According to HSE06, Ni substituting for Mg (Ni(Mg)) in rock-salt magnesium monoxide (charge +1, spin 1/2, about D4h symmetry) has a total spin-up minus spin-down population of the Mg atoms of 0.01 electrons, a total spin-up minus spin-down population of the Ni atoms of 0.93 electrons and a total spin-up minus spin-down population of the O atoms of 0.06 electrons.